## (100)-oriented TiPdSi₂ surface (Pmn2₁, orthorhombic), 5.9 Å film
r²SCAN+rVV10 results
density of states within about 0.2 eV of the Fermi level: 0.614 states/eV per atom